First-principles data

Formula  Space group  Functional  Remark  Energy of mixing from CuInTe2 and CuTlTe2 in the I-42d structure [meV/atom]
Cu4TlIn3Te8  No. 5  HSE  doubtful: it includes the strain energy of another functional's geometry  0.241
Cu4Tl3InTe8  No. 5  LDA  doubtful: it includes the strain energy of another functional's geometry  0.527